Calculated properties

At the PBE+U level, EuMn6Sn4Ge2 [P6/mmm] shows a cell parameter a of 5.405 angstrom and a cell length c of 8.783 angstrom.